Simulation summary

When the band of the skeletal bend at N bonded to two C and two Ru (mixed with the symmetric Ru-N stretch of N bonded to two C and two Ru; the higher in wavenumber of 2 such; one mode per cell) at the reacting site after the step Hf(NMe2)4 → Hf(NMe2)3* + NMe2* on Ru(0001) surface with a (2×2) overlayer of O in hcp hollows at 0.25 ML coverage (A_cell = 1.0 nm²) is calculated with r2SCAN+rVV10 (remark: such values missed their lab check in r2SCAN+rVV10; the product may have lower forms), the harmonic frequency is 555 1/cm and the harmonic wavenumber after deuteration (H → D) is 479 1/cm.